BaNiO3 (No. 186), Ru_Ni, 1 in every 6 substituted / hybrid DFT (HSE06) (remark: doubtful) / calculated maximum bandgap in the neighbourhood of the Fermi energy: 1.165 eV